Simulation summary

nonpolar o-phase (Pbcn) ZrO<sub>2</sub> (111) film with 8 layers of metal ions and vacuum on both sides, orientation given in the axes of a 5.0 × 5.6 × 5.2 Å cell, both faces clean
functional: one-shot HSE06 on r2SCAN+rVV10 orbitals and geometries
remark: this method missed its lab check; the Pbcn crystal isn't quite a minimum; it may have no barrier to the lower form; only metastable; the k-mesh can miss a band edge
ionisation energy (from the bulk band edge, mean of both faces): 8.27 eV

gas-phase protolysis Pt(acac)2 + HCOOH → Pt(HCOO)(acac) + Hacac, Hacac: acetylacetone (enol), acac: acetylacetonate
functional: ωB97X-D3(BJ)
activation entropy at 298 K and 1 bar (from separated reactants, singlet path): -159.7 J/(mol K)
zero-point contribution to the activation enthalpy (from separated reactants, singlet path): 0.3 kJ/mol

gas-phase reaction ZrEt(OMe)3 → ZrH(OMe)3 + C2H4
functional: PBE0-D3(BJ)
magnitude of the transition state's imaginary frequency: 310 cm-1
C-H distance in the transition state (breaking bond): 1.801 Å
Zr-C distance in the transition state (breaking bond): 2.550 Å
Zr-H distance in the transition state (forming bond): 1.914 Å

Si(NH<sub>2</sub>)<sub>4</sub> + H<sub>2</sub>O reaction yielding NH<sub>3</sub> + Si(OH)(NH<sub>2</sub>)<sub>3</sub> in water, 1 mol dm⁻³ in pure water, undissociated forms, no explicit solvent
functional: ωB97M-V/SMD//B3LYP-D4
remark: checked against only a few measurements
Gibbs energy of reaction at 25 °C: -51.2 kJ/mol
electronic energy of reaction: -41.9 kJ/mol

SiF<sub>2</sub>CH<sub>3</sub>(ads) → CH<sub>3</sub>(ads) + SiF<sub>2</sub>(ads) on NbSi<sub>2</sub>(10-12) with Si termination
functional: harmonic transition-state theory on r2SCAN+rVV10//rev-vdW-DF2
remark: the same calculation in rev-vdW-DF2 missed its lab check on barriers
log10 of the forward rate constant in s⁻¹ (200 °C): 2.2
log10 of the forward rate constant in s⁻¹ (300 °C): 3.9
log10 of the forward rate constant in s⁻¹ (400 °C): 5.1
log10 of the backward rate constant in s⁻¹ (300 °C, per site at unit coverages): 4.2

H interstitial in amorphous In-Ga-Zn-O (In:Ga:Zn = 1:2:1), H sitting 1.60 Å from the Zn it is bonded to, first O neighbour of H at 2.30 Å, defect in the 0 charge state
functional: r2SCAN meta-GGA
remark: a learned potential made the glass
Bader charge of H: -0.13 e

indium zinc oxide (amorphous, 1 In per 5 Zn), O atom (bonded to 1 In and 3 Zn; 3.53 Å from the defect) at an O vacancy holding one H (charge +1; as H on metal; the missing O was bonded to 4 Zn; nearest metals Zn at 1.8 Å, Zn at 1.8 Å, Zn at 2.4 Å, Zn at 2.9 Å and Zn at 3.1 Å)
functional: r2SCAN meta-GGA
remark: such values missed their lab check; a learned potential made the glass
quadrupole coupling C_Q of ¹⁷O: 1.93 MHz
field-gradient asymmetry η: 0.88

tantalum phosphide (TaP) (I4<sub>1</sub>md, no. 109), suspended 0.92 nm diameter [110]-oriented nanowire, 20 atoms/cell, cell formula Ta<sub>10</sub>P<sub>10</sub>, 300 K, I ∥ wire axis
functional: PBEsol on rescaled r2SCAN geometries
remark: not checked against measurements
ballistic conductance: 3.14 G₀
ballistic conductance per cross-sectional area: 0.368 ×10¹⁵ S/m²
ratio to the bulk's ballistic conductance per area: 6.78
ratio to the bulk's conductivity (at the same constant relaxation time): 4.42

Σ13 (510)[001] symmetric tilt grain boundary in C11b MoSi2
functional: DFT (PBEsol)
remark: not checked against measurements
grain boundary energy: 1.647 J/m²

diamond-structure Ge (Fd-3m) in which Ga replaces 1.56% of the atoms (N_Ga = 6.8×10²⁰ cm⁻³), periodic arrangement of neutral dopant atoms, undoped bulk r2SCAN cell dimensions, without spin-orbit coupling, E<sub>CBM</sub> evaluated at L
functional: LAK on r2SCAN geometries
remark: not checked against measurements
number of free holes per dopant: 1

clean Ru(0001), ordered monolayer of the phosphonic acid C11H26NO3P (R-PO(OH)2 → RPO3H* + ½ H2, R = 11-aminoundecyl), coverage 3.97 molecules nm⁻², 1 per surface cell
functional: BEEF-vdW on rev-vdW-DF2 geometries
remark: this kind of calculation missed its lab check; such changes were mostly too negative
change in work function on coating: -3.24 eV

α-quartz SiO2 (P3221), interstitial C, net spin 0 μB at charge 0 and 1 μB at charge -1
functional: HSE06 hybrid DFT
remark: one vibration describes it poorly; such barriers missed their lab check, and real ones can be far lower
classical capture barrier from the configuration-coordinate curves (electron capture at charge 0): 0.07 eV
Marcus capture barrier (electron capture at charge 0): 0.01 eV
Marcus capture barrier (hole capture at charge -1): 1.78 eV

the Σ39 (752)[-111] symmetric tilt grain boundary in bcc W
functional: r2SCAN meta-GGA
shortest W-W distance: 2.47 Å

hcp-Zr symmetric tilt GB, GB plane (10-15), tilt axis [1-210]
functional: r2SCAN meta-GGA
remark: not checked against measurements; r2SCAN puts another bulk phase lower; may depend on the cell's size
work of separation to the crystal's plain, relaxed faces: 2.98 J/m²

substitutional nitrogen impurity (N_O) in low-density (4.75 g cm⁻³) amorphous InGaZnO<sub>4</sub>, oxygen site, original nearest neighbors: Ga 1.80 Å, Zn 1.91 Å, Zn 2.10 Å
functional: HSE06 hybrid DFT
remark: a learned potential made the glass; not checked against measurements, and a related check on crystals missed; the RPA puts such levels lower in energy; one site in one model
transition level below conduction band (+1/-1): 0.99 eV

gas-phase silyl group transfer between Pt(CH<sub>3</sub>)<sub>2</sub>(CO)<sub>2</sub> and SiH<sub>4</sub> producing Pt(SiH<sub>3</sub>)(CH<sub>3</sub>)(CO)<sub>2</sub> and CH<sub>4</sub>
functional: PBE0-D3(BJ)//ωB97X-D3(BJ)
remark: not checked against measurements
transition-state enthalpy at 298 K (relative to the separated reactants, singlet path, step 1 of 2): 80.8 kJ/mol

CH<sub>3</sub>CH<sub>2</sub>CH<sub>2</sub>_ads → CH<sub>3</sub>CHCH<sub>2</sub>_ads + H_ads on silicon-terminated tetragonal WSi<sub>2</sub>(112)
functional: rev-vdW-DF2
remark: not checked against measurements
reaction energy (each species adsorbed separately): 0.19 eV

the aqueous conversion of [Ba(C2H4NO2)(H2O)8]⁺ (distorted tricapped trigonal prismatic, singlet, ligand bound by 1 carboxyl O) to [Ba(C2H4NO2)(H2O)9]⁺ (bicapped square antiprismatic, singlet, ligand bound by 1 carboxyl O), balanced by liquid water; ligand, in any protonation state: glycinate
functional: r2SCAN-D4/SMD//B3LYP-D4 with no outer waters
remark: not checked against measurements
standard Gibbs energy change at 25 °C: 26.7 kJ/mol

intermediate complex in the ligand exchange TiF4 + AlCl3 → TiClF3 + AlCl2F in the gas phase, singlet, both breaking and forming bonds present
functional: PBE0-D3(BJ)//ωB97X-D3(BJ)
remark: not checked against measurements
enthalpy at 298 K relative to the separated reactants: -73.8 kJ/mol

Ga vacancy with added H near the interface of amorphous Al<sub>2</sub>O<sub>3</sub> on amorphous InGa<sub>3</sub>Zn<sub>2</sub>O<sub>8</sub>, depth in a-InGa<sub>3</sub>Zn<sub>2</sub>O<sub>8</sub> = 2.2 Å, relative to interface 1
functional: r2SCAN meta-GGA
remark: one site in one model; the defect moves or rebonds away from this site; not checked against measurements
passivation reaction energy (negative if exothermic) exchanging atoms with H2 molecules (Fermi level at mid-gap of amorphous InGa3Zn2O8): -2.21 eV

TiSi2 (Fddd), C54 structure, axes b < a < c, in shear on (011) along [01-1], other stresses relaxed
functional: r2SCAN meta-GGA
remark: past the first instability in r2SCAN
distance between the Ti-Si neighbours that the load stretches most (at 21% shear strain): 3.032 Å
distance between the Ti-Si neighbours that the load stretches most (at 24.5% shear strain): 3.094 Å
distance between the Ti-Si neighbours that the load stretches most (at 28% shear strain): 3.161 Å
distance between the Ti-Si neighbours that the load stretches most (at 31.5% shear strain): 3.232 Å

HfO<sub>2</sub> (Pca2₁), (111) thin film, +1% epitaxial strain, lowest unconstrained path found for ferroelectric switching of 32 f.u.
functional: DFT (PBEsol)
remark: not checked against measurements
switching barrier: 59.2 meV per formula unit

uptake of dissolved NH<sub>2</sub>OH by the aqueous [Cu(H<sub>2</sub>O)<sub>4</sub>]⁺ cation to form [Cu(NH<sub>2</sub>OH)(H<sub>2</sub>O)<sub>3</sub>]⁺ with loss of one H<sub>2</sub>O, ligand, in any protonation state: hydroxylamine
functional: ωB97M-V/SMD//B3LYP-D4 with 12 explicit outer waters plus a DLPNO-CCSD(T) correction found without them
remark: the same calculation in ωB97M-V/SMD missed its lab check; the method's mean absolute error on like measurements is 2.3 log units
log10 of the binding constant at 25 °C: 6.9

wurtzite gallium nitride (P6<sub>3</sub>mc, no. 186), Co interstitial, charge +2, spin 3/2, about C3v symmetry, nucleus: Ga with 4 N at 1.90 to 2.02 Å and 1 Co at 2.58 Å, 2.58 Å from the atom with the most spin, mean of 3 alike
functional: HSE06 hybrid DFT
remark: the sign means little, as η is near 1
quadrupole coupling eQVzz/h of ⁶⁹Ga: -27.5 MHz
field-gradient asymmetry η: 0.99

the reaction SiH2N(CH3)2* → N(CH3)2* + SiH2* on Si-terminated IrSi(011) (axes b < a < c)
functional: RPBE//rev-vdW-DF2
activation barrier from the adsorbed reactant: 0.50 eV

O vacancy occupied by a single H atom in amorphous In-Ga-Zn-O (In:Ga:Zn = 5:1:6)
functional: DD-PBE0
remark: a learned potential made the glass; not checked against measurements; leaves out levels buried in the valence band; some of its traps are shallow in r2SCAN, and may ionise in a larger cell
standard deviation over sites of the filled Kohn-Sham defect level (charge -1): 0.29 eV

nickel monosilicide (NiSi) (Pnma, no. 62), Si interstitial
functional: RPBE
remark: the same calculation in r2SCAN missed its lab check on diffusion in compounds; its lowest form is Si on Ni's site plus Ni interstitial
migration barrier (along c): 1.04 eV
activation energy of diffusion, formation plus migration (along c, stoichiometric crystal at 300 °C): 3.63 eV
migration barrier counted from the lowest metastable state on its path (along c): 0.34 eV

rutile TiO2 with 1 Be for Ti and 1 O vacancy in 16 formula units, lowest arrangement found, stress-free, space group P1, the ideal rutile cell's axes a ≤ b
functional: PBEsol on r2SCAN+rVV10 geometries
remark: not checked against measurements; the rutile cell is partly reconstructed; the rutile cell can't hold a distortion that may lower it
mean Born effective charge of Ti along a: 5.68 e
mean Born effective charge of Ti along b: 5.79 e
mean Born effective charge of Ti along c: 6.99 e
mean Born effective charge of Be along a: 2.33 e
mean Born effective charge of Be along b: 1.63 e
mean Born effective charge of Be along c: 2.58 e

boron arsenide (BAs) (F-43m, no. 216), Si substituting for B at the (111) coherent twin boundary, rotation-type twin, total supercell charge +1
functional: r2SCAN (VASP)
remark: not checked against measurements; uncertain by about 0.005 eV from the potential step across the fault
segregation energy (on the site nearest the fault plane, negative if bound, from the side of the polar fault on which the guest's energy is lower): -0.059 eV

otherwise clean Si(001)-2×1 under +3.0% in-plane strain, reaction SiH2* → SiH* + H* (decomposition of an adsorbed fragment; the group's H moves to a surface Si atom that is bonded to its site) bridging neighbouring atoms of two dimers in one row (Si and Si), 2.51 nm² surface cell
functional: HSE06-D3(BJ)//r2SCAN+rVV10
remark: not checked against measurements; a bare dimer is flat rather than buckled in some state; a state with two lone dangling bonds may have a lower, spin-polarized form; on this stretched face a flat dimer may be lower; the reference surface isn't in its lowest form
reaction energy: 0.14 eV

gas-phase ion-pair formation e⁻ + nHexNH2 → CH3CH2CH2CH2CH2CHNH2⁺ + H⁻ + e⁻, parent molecule: hexylamine
functional: ωB97M-V//ωB97X-D3(BJ)
remark: not checked against measurements
thermochemical threshold energy at 0 K: 8.52 eV

monoclinic Nb<sub>6</sub>C<sub>5</sub>, structure optimized with r2SCAN, axes chosen so that b > a > c
functional: PBEsol + Boltzmann transport with a constant mean free path
remark: the same calculation in r2SCAN missed its lab check
ordinary weak-field Hall coefficient at 295 K (negative if electron-like) (averaged over directions): -2.41 ×10⁻¹⁰ m³/C